We ran r2SCAN+rVV10 on ScAsS3 (space group Pnma) (at 300 K) and found that its frequency at 50% cumulative lattice thermal conductivity is 61 cm^-1 and its frequency at 90% cumulative lattice thermal conductivity is 154 cm^-1. When AgCu2PSe4 (space group I-42m) (at 300 K) is calculated with DFT (r2SCAN), the frequency at 50% cumulative lattice thermal conductivity is 38 cm^-1 and the frequency at 90% cumulative lattice thermal conductivity is 102 cm^-1. When BiScIrO6 (space group P-31c) (at 600 K) is calculated with DFT (r2SCAN), the frequency at 50% cumulative lattice thermal conductivity is 52 cm^-1 and the frequency at 90% cumulative lattice thermal conductivity is 423 cm^-1. We ran DFT (r2SCAN) on double perovskite Sr2NdSbO6 (at 600 K) and found that its frequency at 50% cumulative lattice thermal conductivity is 56 cm^-1 and its frequency at 90% cumulative lattice thermal conductivity is 248 cm^-1. We ran DFT (r2SCAN) on ZnCr5Se8 (space group F-43m) (at 600 K) and found that its frequency at 50% cumulative lattice thermal conductivity is 42 cm^-1 and its frequency at 90% cumulative lattice thermal conductivity is 98 cm^-1. We ran DFT (r2SCAN) on SrZn2N2 (space group P-3m1) (at 600 K) and found that its frequency at 50% cumulative lattice thermal conductivity is 85 cm^-1 and its frequency at 90% cumulative lattice thermal conductivity is 178 cm^-1. We ran DFT (r2SCAN) on CdAl4P4Se (space group R3m) (at 600 K) and found that its frequency at 50% cumulative lattice thermal conductivity is 116 cm^-1 and its frequency at 90% cumulative lattice thermal conductivity is 251 cm^-1. When HfTiN2 (space group P4/mmm) (at 600 K) is calculated with DFT (r2SCAN), the frequency at 50% cumulative lattice thermal conductivity is 114 cm^-1 and the frequency at 90% cumulative lattice thermal conductivity is 181 cm^-1. When RbHoSe2 (space group R-3m) (at 300 K) is calculated with r2SCAN+rVV10, the frequency at 50% cumulative lattice thermal conductivity is 53 cm^-1 and the frequency at 90% cumulative lattice thermal conductivity is 105 cm^-1. When KSnPS4 (space group P21/c) (at 300 K) is calculated with DFT (r2SCAN), the frequency at 50% cumulative lattice thermal conductivity is 22 cm^-1 and the frequency at 90% cumulative lattice thermal conductivity is 109 cm^-1. We ran DFT (r2SCAN) on LaSbO4 (space group P21/c) (at 600 K) and found that its frequency at 50% cumulative lattice thermal conductivity is 54 cm^-1 and its frequency at 90% cumulative lattice thermal conductivity is 321 cm^-1. When r-boron monosulfide (space group R-3m) (at 300 K) is calculated with r2SCAN+rVV10, the frequency at 50% cumulative lattice thermal conductivity is 152 cm^-1 and the frequency at 90% cumulative lattice thermal conductivity is 278 cm^-1.